YAg₂Si₂ in I4/mmm, No. 139 / r²SCAN / Y-4d N(E_F) per eV per Y atom: 0.38 / Ag-4d N(E_F) per eV per Ag atom: 0.042 / Si-3p N(E_F) per eV per Si atom: 0.19
SrCuMn₂Se₄ in Cmcm, No. 63 / r²SCAN / heat of formation: -1.04 eV/atom
CuBeAsO4 in I-4 / HSE06 / calculated bandgap: 2.24 eV
NiIr₃ in R-3m, No. 166 / r²SCAN / color coordinate L*: 89 / colour parameter a*: 0.00 / color parameter b*: 2 / CIELAB chroma C*: 2
Sr₂In₃Ge₂ in C2/m, No. 12 / r²SCAN / hyperbolic bandwidth: 0.00 eV / mean interband ε″ (800–2500 nm): 44
NaBa₂Ag₂ in P4/mbm, No. 127 / r²SCAN / interband part of Im ε(ω) at a photon energy of 0.5 eV: 54 / interband part of Im ε(ω) at a photon energy of 0.75 eV: 30 / interband part of Im ε(ω) at a photon energy of 1 eV: 29 / interband part of Im ε(ω) at a photon energy of 1.25 eV: 21 / interband part of Im ε(ω) at a photon energy of 1.5 eV: 13 / interband part of Im ε(ω) at a photon energy of 2 eV: 6.6
ZrRhAl in Pnma, No. 62 / r²SCAN / worst-axis resistivity scaling figure of merit ρ_0 × λ: 25.9 ×10⁻¹⁶ Ω m²
FeCoAs₆ in C2/m, No. 12 / r²SCAN / average volume of iron atoms by Bader partitioning: 11.2 Å3 / average volume of cobalt atoms by Bader partitioning: 11.5 Å3 / average volume of arsenic atoms by Bader partitioning: 19.6 Å3
Hf₂RhPd₅ in Pbam, No. 55 / r²SCAN / mean net atomic charge of Hf from Bader analysis: 1.82 e / mean net atomic charge of Rh from Bader analysis: -0.70 e / mean net atomic charge of Pd from Bader analysis: -0.59 e
C12H6F2N2O4Zn in Fdd2 / r2SCAN+rVV10 / c-axis hole effective mass: 13 m_e / hole effective mass along the a axis: 13 m_e / hole eff. mass (b direction): 16 m_e
NiGa₃ in Cmcm, No. 63 / r²SCAN / unscreened intraband plasma energy: 5.91 eV / smallest principal Drude plasma energy ħω_p: 5.42 eV / energy of the lowest plasmon mode: 15.03 eV / LSPR quality factor −ε′/ε″ (λ = 633 nm): 0.19 / opaque-surface solar absorptance α_sol: 33 % / luminous transmittance of a 10 nm thick film: 12 %
Hf₂Ir₂BiSb in Pm, No. 6 / r²SCAN / mean net atomic charge of Hf from Bader analysis: 1.75 e / mean net atomic charge of Ir from Bader analysis: -1.77 e / mean net atomic charge of Bi from Bader analysis: -0.01 e / mean net atomic charge of Sb from Bader analysis: 0.04 e